formula & space group & system & method & remark & result \\
\hline
I₈BrCl₃ & P1 & -0.75% biaxial strain parallel to (100) & rVV10 & - & V/N 38.7 Å3/atom \\
CaZnBr₂ & R3̄m & - & evGW0@r²SCAN & - & calculated energy gap 4.79 eV \\
VTa & Cmmm & on the lattice of VMo & OFR2 & - & density of states N(E) averaged over approximately E_F ± 0.2 eV 1.512 states/eV per atom; average electron speed at the Fermi level 4.362 10⁵ m/s; isotropically averaged Drude plasma energy 8.390 eV; product of resistivity and electron mean free path, averaged over directions 3.750 10⁻¹⁶ Ω m² \\
In₂Sb & P6₃/mmc & - & TM & - & formation energy from the elements -0.03 eV/atom \\
TaTiW3 & I4mm & - & r2SCAN & - & V/N 16.3 Å3/atom \\
TiAgGa₂ & P4/mmm & - & OFR2 & - & formation energy from the elements -0.28 eV/atom \\
Ti₂Si₅C₇ & R3m & - & HSE06 & without LO-TO splitting & highest phonon wavenumber at q = 0 (without LO–TO splitting) 922 cm⁻¹ \\
ScPd₅As & P4/mmm & - & mBEEF & - & density of states N(E) averaged over approximately E_F ± 0.2 eV 0.222 states/eV per atom \\
Al₃GaS₂Te₄ & P1 & - & PBEsol & - & longitudinal sound speed in the polycrystalline material 3.358 km s⁻¹; transverse sound velocity v_t of the polycrystalline aggregate 2.002 km s⁻¹; elastic-constant Debye temperature T_D 216.5 K \\
AgGa₂AsSe₂ & I4̄m2 & - & PET-MAD-S 1.6 (machine-learned potential) & - & formation energy from the elements -0.49 eV/atom \\
boron bromide & P6₃/m & pressure: 4 GPa & r²SCAN+D3(BJ) & - & calculated energy gap 3.59 eV \\
HgZn3SeTe3 & Pmm2 & - & HISS+SOC & - & incompressibility 53 GPa \\
Zn₃SnTe₄ & I4̄2m & - & PBEsol & - & calculated smallest valence-to-conduction band gap at the same k-point 1.143 eV \\
Mg3RuNi2In3 & P-62m & - & r2SCAN & - & density of states N(E) averaged over approximately E_F ± 0.2 eV 0.604 states/eV per atom \\
TiSi2-type titanium digermanide & - & -1% biaxial strain parallel to (001) & PBEsol & without LO-TO splitting & highest phonon wavenumber at q = 0 (without LO–TO splitting) 316 cm⁻¹ \\
ZnHfN2 & I-42d & - & DD-RSH-CAM & - & calculated smallest valence-to-conduction band gap at the same k-point 4.253 eV \\